compound	space group	system	method	remark	result
gas-phase dissociative ionization e⁻ + ZnMe2(NCMe) → ZnMe2⁺ + MeCN + 2 e⁻	-	NCMe: acetonitrile	r2SCAN-D4//ωB97X-D3(BJ)	not checked against measurements	thermochemical threshold energy at 0 K 8.91 eV
TiN(001)/a-Al2O3/TiN(001) stack	-	model's 67 O atoms bonded to three Al in the amorphous Al2O3 in a stack	PBEsol on r2SCAN geometries	atoms' shifts narrowly missed their lab check; one small model of the interface; the stack has a lower, rebuilt form; the shift's zero is unsure by a few tenths of an eV	mean initial-state O 1s binding-energy shift (relative to the mean line 3 to 5.5 Å from the metal in the amorphous Al2O3) 0.18 eV; lowest initial-state O 1s binding-energy shift (relative to the mean line 3 to 5.5 Å from the metal in the amorphous Al2O3) -0.79 eV; highest initial-state O 1s binding-energy shift (relative to the mean line 3 to 5.5 Å from the metal in the amorphous Al2O3) 1.42 eV
TiN(111) slab capped by a complete O plane in place of the next N plane, with one O–H bond per three capping O atoms	-	Si atom (in C7H18NSi, which has no bond to the surface; bonded to N and 3 C) of reacted trimethyl(pyrrolidino)silane (turned into C7H18NSi (with H from the slab, with no bond to the surface)), adsorption density 1.08 nm⁻²	RPBE ΔSCF on r2SCAN+rVV10 geometries	its lab check passed, but had no case like this; an idealized termination; other products may be lower; the hole is probably overscreened in this small cell; a charge-transfer final state, so the main line may lie higher	core-level Si 2p3/2 binding energy (from the Fermi level, calibrated to one measured line) 102.77 eV
c-Si	-	point defect N_{Si}, most stable geometry for each charge state	DFT-HSE06	-	change in formation energy at a hydrostatic volume change of -1.5% (charge -1, Fermi level at the valence band top) -207 meV; change in formation energy at a hydrostatic volume change of +1.5% (charge -1, Fermi level at the valence band top) 195 meV; change in formation energy at -2% biaxial strain in the (001) plane in the most favourable orientation (charge -1, Fermi level at the valence band top) -517 meV; change in formation energy at +2% biaxial strain in the (001) plane in the most favourable orientation (charge -1, Fermi level at the valence band top) 113 meV; change in formation energy at -1% strain under uniaxial stress along [110] in the most favourable orientation (charge -1, Fermi level at the valence band top) -231 meV; change in formation energy at +1% strain under uniaxial stress along [110] in the most favourable orientation (charge -1, Fermi level at the valence band top) -46 meV
ZnInGaO4	R3m	Br on O's site, on the 3a site with 1 Ga + 3 Zn neighbours at a mean 1.98 Å	HSE06 + a hydrogenic model with r2SCAN's band mass	the host's gap may be too narrow; this method missed its lab check	transition level above valence band (+1/0) 3.01 eV; transition level below conduction band (+1/0) 0.03 eV
Li2IrGa	F-43m	-	r2SCAN + Boltzmann transport with electron-phonon scattering	this method missed its lab check	phonon-limited resistivity at 295 K 6.79 μΩ cm; electron mean free path at 295 K, as ρλ over the phonon-limited resistivity 15.0 nm
aqueous [In(C2H3N3)(OH)(H2O)4]²⁺ ion	-	octahedral, singlet, ligand bound by 1 ring N, protonated at ring N; ligand, in any protonation state: 1,2,4-triazole	ωB97M-V/SMD//B3LYP-D4 with no outer waters	-	HOMO energy -10.858 eV; LUMO energy (may be a diffuse state) 0.059 eV; continuum solvation energy -884.8 kJ/mol; dipole moment (about the center of mass) 7.40 D
adsorbed SiF2I2 on the Ru/Si-terminated (110) surface of CsCl-type RuSi	-	-	detailed balance with unit sticking on optB88-vdW//rev-vdW-DF2	the same calculation in rev-vdW-DF2 missed its lab check on binding energies; an adsorbed state has a lower form, perhaps behind a barrier	log10 of the desorption rate constant in s⁻¹ (200 °C) 8.4; log10 of the desorption rate constant in s⁻¹ (300 °C) 9.9; log10 of the desorption rate constant in s⁻¹ (400 °C) 10.8
gas-phase reaction ScCp2(SMe) → ScCp2 + SMe	-	-	a collision-limit estimate on ωB97M-V//PBE0-D3(BJ)	not checked against measurements	log10 of an upper bound on the high-pressure rate constant in s⁻¹ (200 °C) -18.2; log10 of an upper bound on the high-pressure rate constant in s⁻¹ (300 °C) -11.7; log10 of an upper bound on the high-pressure rate constant in s⁻¹ (400 °C) -7.1
the gas-phase dissociation GaH2(NH2)⁺ → GaH2⁺ + NH2	-	-	ωB97M-V//ωB97X-D3(BJ)	not checked against measurements	dissociation energy at 0 K 1.76 eV
a-In–Ga–Zn–O with cation ratio In:Ga:Zn = 1:1:4	-	Ga atom (neighbours O at 1.83, 1.85 and 1.87 Å; H at 1.61 Å; nearest metal Zn at 2.87 Å; 1.61 Å from the defect) at an O vacancy holding two H (charge 0; as two H on metals; the missing O was bonded to 2 Ga and 1 Zn; nearest metals Zn at 1.9 Å, Ga at 1.9 Å, Ga at 2.1 Å, Ga at 3.0 Å and Ga at 3.1 Å)	r2SCAN ΔSCF	not checked against measurements; a learned potential made the glass; includes a lasting rearrangement of the glass	core-level Ga 2p binding-energy shift (relative to its element's mean in the defect-free film) 0.10 eV
ZrB2	No. 191	point defect H_{i}, lowest-energy site, H coordinated by 1 B	DFT-r2SCAN	rough, from a coarse k-mesh	relaxation volume 2.3 Å³
RhSi	No. 62	(101) face, outer planes as cut: Si/Si/Si/Si at depths of 0.0/0.5/1.6/2.0 Å, axes: 5.6 × 3.1 × 6.4 Å	rev-vdW-DF2	not checked against measurements; the surface reconstructs far from this termination	work function 4.91 eV
amorphous In-Ga-Zn oxide (In:Ga:Zn = 5:1:3)	-	Zn atom (bonded to 4 O at 1.89 to 2.06 Å), defect-free, quenched sample 3	HSE06 on r2SCAN geometries	such values missed their lab check; a learned potential made the glass	quadrupole coupling C_Q of ⁶⁷Zn 24.1 MHz
amorphous HfO2 surface bearing 6.7 OH groups per nm²	-	tetrakis(dimethylamido)hafnium adsorbed on a full inhibitor layer of trichloro(propyl)silane (bound by Si(nPr)Cl3 + H* → SiC3H7Cl2* + HCl; 2.5 per nm²), less one molecule per cell,, 1.19 nm² supercell	optB88-vdW//r2SCAN+rVV10	not checked against measurements; one patch of a glass that a learned potential made	molecular adsorption energy (negative if bound) -1.28 eV
the reaction BH3* + F* → BH2* + HF* on W(110)	-	-	optB88-vdW//rev-vdW-DF2	the same calculation in rev-vdW-DF2 missed its lab check	activation barrier from the separately adsorbed reactants 1.75 eV
interstitial O in amorphous In-Ga-Zn oxide (In:Ga:Zn = 3:1:1)	-	at a site where it rests at charge 0 as a peroxide ion, with O bonded to Ga at 1.97 Å, In at 2.19 Å, and O bonded to Zn at 2.01 Å, In at 2.20 Å, Fermi level at the conduction band minimum, against ½O2	DD-PBE0	a learned potential made the glass; not checked against measurements, and a related check on crystals missed; one site in one model	formation energy (charge 0) 0.88 eV; formation energy (charge -2) -0.54 eV
3C-SiC	-	point defect Cr_{Si}, defects of charge +2, ignoring scattering from mobile carriers	r2SCAN + T-matrix and Boltzmann transport	this method missed its lab check on dopants that give free carriers; the defect's scattering is probably a little low; may not be converged in the phonon mesh	threshold defect concentration (lowering the lattice thermal conductivity at 300 K by 10%) 7.6e+18 cm⁻³; threshold defect concentration (lowering the lattice thermal conductivity at 300 K by 50%) 1.4e+20 cm⁻³
reaction Ru(C6H6)(chd)(g) + 5 CH3CH2OH(g) → Ru(s) + 5 CH3CHO(g) + 6 C2H4(g)	-	chd: 1,3-cyclohexadiene	rev-vdW-DF2	this method missed its lab check, putting depositions too far uphill	electronic reaction energy 4.77 eV; reaction free energy with each gas at 1 bar (200 °C) -0.26 eV; reaction free energy with each gas at 1 bar (300 °C) -1.15 eV; reaction free energy with each gas at 1 bar (400 °C) -2.04 eV
F-loss channel forming WS⁻ in DEA to gaseous WSF	-	-	CCSD(T)//ωB97X-D3(BJ)	not checked against measurements; includes a large, rough spin-orbit shift; a ground state's spin is unsure	thermochemical threshold energy at 0 K 4.36 eV
interstitial metal atom, Ge, in a-SiN:H with hydrogen concentration of 20 at.%	-	in charge state +2, E_F = (E_VBM + E_CBM)/2, averaged over the most favourable site per cell	HSE06 on r2SCAN geometries	not checked against measurements; the glass is a bond-switching model; the guest binds to a flaw of the glass in some cells	solution energy (against a free Ge atom) -0.86 eV
amorphous In-Ga-Zn oxide (In:Ga:Zn = 10:1:1)	-	O atom (neighbours In at 2.17 Å (which has 5 O), In at 2.18 Å (7 O), In at 2.23 Å (5 O), In at 2.32 Å (6 O); 2.79 Å from the defect) at an O vacancy holding one H (charge +1; as H on metal; the missing O was bonded to 3 In; nearest metals In at 2.1 Å, In at 2.2 Å, In at 2.3 Å, In at 3.5 Å and In at 3.8 Å)	r2SCAN ΔSCF	not checked against measurements; a learned potential made the glass; without the cell's charged background, about 0.2 eV higher per unit of positive charge	core-level O 1s binding-energy shift (relative to its element's mean in the defect-free film) 0.14 eV
L12 Al3Sc(111) / about 5 Å of melt-quenched TiN / L12 Al3Sc(111) junction	-	energy minimum of 3 small configurations, bottom-up stacking, close-packed rows parallel, lead orientations aligned	DFT-PBEsol	the same calculation in r2SCAN missed its lab check; a learned potential made the glass; the film has reacted with the leads	rigid work of separation (at the weakest rigid cut) 2.65 J/m²; relaxed work of separation (at the weakest rigid cut) 2.52 J/m²; rigid work of separation (between the lower Al3Sc and the TiN) 4.09 J/m²; rigid work of separation (between the TiN and the upper Al3Sc) 6.29 J/m²
aqueous cleavage of the Si-P bond of SiH2(OH)-PH2 (a cluster model of phosphorus-doped silicon) by water	-	in neat water with 3 additional explicit waters, associative route	PBE0-D3(BJ)/SMD//B3LYP-D4	this method missed its lab check	Gibbs energy of the reactant complex relative to the separated reactants (25 °C) 12.3 kJ/mol; Gibbs energy of the first transition state relative to the separated reactants (Si-O forms and 3 H transfers, 25 °C) 83.4 kJ/mol; Gibbs energy of the intermediate relative to the separated reactants (adduct, 25 °C) 74.7 kJ/mol; Gibbs energy of the second transition state relative to the separated reactants (Si-P breaks and 3 H transfers, 25 °C) 88.8 kJ/mol; Gibbs energy of the product complex relative to the separated reactants (25 °C) -54.0 kJ/mol
adsorbed SiH2Br on Si-terminated TaSi2(10-12)	-	-	RPBE//rev-vdW-DF2	the same calculation in rev-vdW-DF2 missed its lab check	formation energy (against SiH4(g), HBr(g) and H2(g)) -1.03 eV
third intermediate in the aqueous cleavage of the Si-O bond of SiF3-OSi(NH2)3 (a cluster model of silicon oxynitride) by water (helped by H3PO4)	-	3 further explicit waters, etchant at 1 mol/L, associative path; at this point: adduct	B3LYP-D4/C-PCM	-	Si-O distance (bond to the leaving group) 1.782 Å
the gas-phase dissociative ionization e⁻ + TaCl3I → TaCl2I + Cl⁺ + 2 e⁻	-	-	r2SCAN-D4//ωB97X-D3(BJ)	not checked against measurements; a ground state's spin is unsure	thermochemical threshold energy at 0 K 17.56 eV
amorphous indium zinc oxide (In:Zn = 1:2) with self-trapped holes forming a peroxide defect of charge +2	-	on atoms within a few Å of an O site at the top of the valence band, originally bonded to Zn at 1.91 Å, Zn at 2.00 Å, In at 2.11 Å, Zn at 2.40 Å	HISS	a learned potential made the glass; not checked against measurements, and a related check on crystals missed; a single hole may be bound too weakly; one site in one model	effective correlation energy U -0.60 eV
tetragonal BaTiO3	P4mm	P on O's site, on the 1b site with 2 Ti neighbours at a mean 2.05 Å	r2SCAN with HSE06 band edges	the perfect host is probably unstable at 0 K; the host's gap is unsure; this method missed its lab check	transition level above valence band (+3/-1) 2.48 eV; transition level below conduction band (+3/-1) 0.83 eV
atomic O on Cl-precovered Rh(111) (6.0 Cl/nm²)	-	surface cell area 1.01 nm²	optB88-vdW//rev-vdW-DF2	the same calculation in rev-vdW-DF2 missed its lab check on clean surfaces	formation energy (against H2O(g) and H2(g)) 0.69 eV; change in adsorption energy from the clean surface (positive if weaker) 0.53 eV
monoclinic Ga2O3	-	H_{i}–C_{O} center, charge +1, at a 3-fold site of O, C1 symmetry, local vibrational mode: the 4th highest of 4	DFT-r2SCAN	its lab check passed, but had no case like this; may lie within the host's longitudinal optical band	harmonic wavenumber 835 cm-1
α-cristobalite SiO2(101) with 4.9 single silanols per nm²	-	ordered monolayer of the silanetriol C11H26O3Si (O-H* + R-Si(OH)3 → O-Si(OH)2R* + H2O, R = undecyl), 2.45 molecules per nm², 1 per cell	rev-vdW-DF2	this kind of calculation missed its lab check; such changes were mostly too negative; the silanes aren't cross-linked	change in work function on coating (the step in the vacuum level, with no band bending) -0.01 eV